Calculated properties

Formula; Symmetry; Functional; Calculated mismatch between 0.95 eV and the gap by G0W0 with spin-orbit coupling [eV]
Ca1 Si1 Sr1; Pnma; derived from G₀W₀@r2SCAN (with r2SCAN's spin-orbit coupling added); 0.05